DFT results

## Ir2C in Pnnm
r²SCAN results
electronic DOS in a window of about ±0.2 eV centered on the Fermi energy: 0.478 states/eV per atom

## RhZnCl6 in R-3
AM05 results
electronic DOS in a window of about ±0.2 eV centered on the Fermi energy: 0.678 states/eV per atom

## VWCN in P3m1, -0.8% uniaxial strain along [1-100]
GGA-PBEsol results
electronic DOS in a window of about ±0.2 eV centered on the Fermi energy: 0.550 states/eV per atom
E(ε) − E(0): 0.807 meV per atom
uniaxial stress (tension positive): -3.488 GPa

## Pb2FeTiO6 in Fm-3m
LDA results
electronic DOS in a window of about ±0.2 eV centered on the Fermi energy: 0.413 states/eV per atom
near-EF spin polarization: -68.25 %
highest spin moment of any atom: 1.680 Bohr magnetons

## PbSc4Te3 in Pm-3m
r2SCAN+SOC results
electronic DOS in a window of about ±0.2 eV centered on the Fermi energy: 0.482 states/eV per atom

## Ti3Se5Te in R3, lattice parameters set to Hf3Se5Te values
vdW-DF-cx results
electronic DOS in a window of about ±0.2 eV centered on the Fermi energy: 0.337 states/eV per atom

## CoNiAl in I4mm
LDA (VWN) results
electronic DOS in a window of about ±0.2 eV centered on the Fermi energy: 1.414 states/eV per atom
mean Fermi velocity ⟨vF⟩: 1.861 10⁵ m/s
near-EF spin polarization: -48.62 %
highest spin moment of any atom: 0.506 Bohr magnetons

## TaZrSe2Te2 in P-3m1, at a pressure of 1.5 GPa
r2SCAN+rVV10+SOC results
electronic DOS in a window of about ±0.2 eV centered on the Fermi energy: 0.462 states/eV per atom

## Lu3C2 in P-3m1, lattice parameters set to Sc3C2 values
HSEsol+SOC results
electronic DOS in a window of about ±0.2 eV centered on the Fermi energy: 0.358 states/eV per atom

## CsCl-type RuV, at a pressure of 4 GPa
GGA-PBEsol results
electronic DOS in a window of about ±0.2 eV centered on the Fermi energy: 1.567 states/eV per atom
mean Fermi velocity ⟨vF⟩: 3.171 10⁵ m/s

## RhTa5 in C2/m
r²SCAN results
electronic DOS in a window of about ±0.2 eV centered on the Fermi energy: 0.551 states/eV per atom

## NiCo3Pt in R3m, -0.75% uniaxial strain parallel to [010]
GGA-PBEsol results
electronic DOS in a window of about ±0.2 eV centered on the Fermi energy: 1.126 states/eV per atom
near-EF spin polarization: -71.48 %
highest spin moment of any atom: 1.799 Bohr magnetons
E(ε) − E(0): 0.748 meV per atom
uniaxial stress (tension positive): -2.668 GPa